When an Ag₅Bi₄S₉(101) slab in I4/mmm is calculated with r2SCAN+rVV10, the work function is 5.34 eV.